We ran r2SCAN meta-GGA on Hf4Zn5GaAl6 (Fmmm) (middle pair) (remark: doubtful: the average over energy may be far from the value at the Fermi level itself, and can even change the other way) and found that its DOS within ~0.4 eV of EF is 0.257 states/eV per atom.

We ran DFT-LDA on Ba substituting for Ca in CaTi2O4 (Cmcm) (25% Ba) and found that its DOS within ~0.4 eV of EF is 0.442 states/eV per atom.

We ran DFT-LDA on a neutral In vacancy in Ca3Mg3In2 (P-62m) (24-atom cell) and found that its DOS within ~0.4 eV of EF is 0.726 states/eV per atom.

When RuRh2Ga3 (P-3m1) is calculated with DFT (PBEsol), the DOS within ~0.4 eV of EF is 0.249 states/eV per atom.